Calculated properties

r2SCAN on r2SCAN+rVV10 geometries gives the reaction Si-H + HCl → Si-Cl + H2 of one molecule with one Si-H bond in Si<sub>36</sub>N<sub>22</sub>C<sub>28</sub>H<sub>54</sub> model of a-SiCN:H at 39 at% H (at one 1.49 Å bond picked as typical, with the attacked Si bonded to 2 H and 2 C, and the leaving H to 1 Si) (remark: not checked against measurements; the glass is a bond-switching model) a relative energy ΔE of the reactant complex (free gas + empty glass = 0) of -0.35 eV. RPBE gives epitaxial Rh strained to the in-plane lattice of Cu(110) (remark: the same calculation in r2SCAN+rVV10 missed its lab check on wetting) a differential formation energy per atom of monolayer 1, unstrained bulk metal reference (wetting if negative) of 0.60 eV, a ΔE<sub>f</sub> (ML 2) per atom vs. unstrained bulk metal of 0.01 eV, a ΔE<sub>f</sub> (ML 3) per atom vs. unstrained bulk metal of 0.17 eV, a surface energy change Δγ at 1 ML, with the film metal referenced to its bulk of 1.01 J m⁻², an energy released per atom on forming the first monolayer from free gas-phase atoms (positive if exothermic) of 4.39 eV and an energy of the substrate-capped first monolayer relative to the uncapped overlayer, per film atom of -0.39 eV. transition-state theory on ωB97M(2)//PBE0-D3(BJ) with Lindemann falloff predicts that the gas-phase reaction Pt(MeCp)(CH3)3 → Pt(CH3)2 + cyclo[C(CH3)CHCH(CH3)CHCH] (remark: the same calculation in ωB97M-V missed its lab check on main-group rates) has a log10(k/s⁻¹) at 300 °C and 100 Pa N<sub>2</sub> of -4.7. PBE0-D3(BJ) gives gaseous P(NiPr2)3 a coordination bond length P-N, central atom to ligand of 1.710 Å, a q(P) of the central atom, IAO of 0.88 e and a q<sub>Bader</sub>(P), central atom of 2.14 e. r2SCAN+rVV10 + SOC predicts that Ni on Hf's site in free-standing monolayer 1T-HfS2 (remark: such values missed their lab check) has a transition level ε(0/-) measured from the VBM of 0.72 eV, a transition level ε(0/-) measured down from the CBM of 0.84 eV, an absolute (0/-1) transition level (vacuum level = 0) of -5.92 eV, a transition level ε(-/2-) measured from the VBM of 1.19 eV, a transition level ε(-/2-) measured down from the CBM of 0.38 eV and an absolute (-1/-2) transition level (vacuum level = 0) of -5.46 eV. RPBE on r2SCAN geometries gives the recoil ejection of N from the surface of clean (100) surface of HfN (kick along the outward normal to the N atom, which has 5 N-Hf bonds to the surface and is outermost, 0.82 nm² cell at 0 K) (remark: not checked against measurements) an energy to remove a neutral N atom to infinity without relaxation of 8.09 eV. r2SCAN molecular dynamics predicts that one impact of a neutral 25 eV Ar atom on a-SiO<sub>2</sub> with 1.4 free OH/nm² (incident along the normal, on a line that passes 1.52 Å from O 3.6 Å below the top and 1.12 Å from O 6.3 Å below the top, slab at 0 K, depths below the host's highest atom, negative above it) (remark: one trajectory, not a mean; a learned potential made the glass) has a depth of the projectile at t = 1.2 fs of -1.02 Å, a depth of the projectile at t = 7.1 fs of -0.37 Å, a depth of the projectile at t = 13 fs of 0.28 Å, a depth of the projectile at t = 19 fs of 0.92 Å, a depth of the projectile at t = 24.9 fs of 1.57 Å and a depth of the projectile at t = 31 fs of 2.22 Å. HSE06 gives C on Si's site in β-Si3N4 [P63/m] (charge -3, spin 1/2, about C1 symmetry, nucleus: C with 2 N at 1.45 Å and 1 Si at 1.94 Å, part of the defect and with the most spin) (remark: this charge is never the stable one) an A(¹³C) principal value (smallest in magnitude) of 125 MHz, a principal ¹³C hyperfine coupling constant of intermediate magnitude of 126 MHz, a principal ¹³C hyperfine coupling constant of largest magnitude of 352 MHz and a core contribution to A<sub>iso</sub>(¹³C) of -86.6 MHz. HSE06 gives the tetragonal (P42/nmc) phase of Hf<sub>0.5</sub>Zr<sub>0.5</sub>O<sub>2</sub> doped with Sb on 6.25% of cation sites, with 1.56% of the O sites vacant for charge compensation (stress-free, one quasi-random Hf15Zr15Sb2O63 cell) (remark: not checked against measurements; the tetragonal cell is distorted, and is tetragonal only on average) a calculated E<sub>gap</sub> (counting any defect levels) of 4.19 eV. HSE06+rVV10 on r2SCAN+rVV10 geometries predicts that isolated Nb atom on a suspended pristine InSe monolayer (where it lands, in a periodic sheet of 64 atoms) has an E<sub>HOMO</sub> − E<sub>vac</sub> (atom side) of -5.42 eV and a lowest unoccupied molecular orbital (LUMO) energy with respect to the vacuum on the atom's side of the sheet of -4.23 eV. HSE06 on r2SCAN geometries gives a Zn atom (bonded to 4 O; 3.43 Å from the defect) at an O vacancy (charge 0; the missing O was bonded to 3 In and 1 Zn; nearest metals Zn at 1.8 Å, In at 2.0 Å, In at 2.5 Å, In at 2.7 Å and Zn at 2.8 Å) in amorphous oxide of In and Zn in the atomic ratio 1:1 (remark: such values missed their lab check; a learned potential made the glass) an electric quadrupole interaction constant C_Q(⁶⁷Zn) of -28.9 MHz. LAK on r2SCAN geometries gives a Ga atom (bonded to 4 O; 3.68 Å from the defect) at interstitial H (charge -1; as H on metal; nearest metals Zn at 1.6 Å, In at 2.1 Å, Zn at 2.6 Å, Zn at 2.7 Å and Zn at 3.1 Å) in amorphous indium gallium zinc oxide with an atomic ratio of In:Ga:Zn = 3:1:2 (remark: such values missed their lab check; a learned potential made the glass; usually not the lowest form at this charge; the sign means little, as η is near 1) a gallium-71 quadrupolar coupling C_Q of 13.5 MHz. rev-vdW-DF2 predicts that cyclo[CH(O)CHCHCHCHCH]* + O* → cyclo[CCHCH(O)CHCHCH]* + OH* on Ir(211) has a TS C···H distance (bond cleavage) of 1.49 Å, a TS H···O distance (bond formation) of 1.17 Å, a rigid-slab imaginary frequency at the first-order saddle point, given as a positive number of 1262 cm-1, a net Bader charge on the adsorbate in the activated complex of -1.19 e and a ZPE(TS) − ZPE(reactant state) of -0.19 eV. r2SCAN predicts that an O atom (bonded to 2 In and 2 Zn; 2.93 Å from the defect) at an O vacancy (charge 0; the missing O was bonded to 1 In, 1 Ga and 2 Zn; nearest metals Ga at 1.7 Å, In at 1.9 Å, Zn at 2.0 Å, Zn at 2.6 Å and Ga at 2.8 Å) in amorphous indium gallium zinc oxide with an atomic ratio of In:Ga:Zn = 2:1:3 (remark: not checked against measurements; a learned potential made the glass; it may ionize in a larger cell; with the core hole its sign may differ) has an initial-state oxygen 1s core-electron binding energy minus its mean value in the film without defects of -0.19 eV and an initial-state O 1s core-level binding energy shift relative to the same atom in the defect-free structure of -0.15 eV. rev-vdW-DF2 gives H<sub>2</sub>O* dissociation to OH* + H* at the (110) surface of tungsten (remark: this method missed its lab check) an activation barrier relative to the adsorbed reactant of 0.46 eV and a transition-state level on the energy profile, with the gas-phase reactant as zero of -0.27 eV. r2SCAN-D4//ωB97X-D3(BJ) gives the reaction LuOCl(g) → LuCl(g) + O(g) (remark: not checked against measurements) a bond dissociation energy at 0 K of 6.12 eV.